Computed values

Crystal & System & Theory & Remark & Surface excess stress parallel to the cell edge of length 5.06 Å (positive values indicate tension) [N/m] & Surface stress f$_{⊥}$ (perpendicular to the 5.06 Å cell edge, positive for tension) [N/m] & Magnitude of the surface shear stress along the 5.06 Å cell edge [N/m] \\
\hline
unsupported (112) nanosheet comprising 8 cationic layers of t-Hf$_{0.5}$Zr$_{0.5}$O$_{2}$ (P42/nmc) & orientation given in the axes of a 3.6 × 3.6 × 5.2 Å cell, Hf planes alternating with Zr planes, 3 NH$_{3}$ per surface, in-plane cell area 37 Å² & r2SCAN+rVV10 & not checked against measurements; it may have no barrier to the lower form; only metastable & -2.54 & 1.28 & 0.03 \\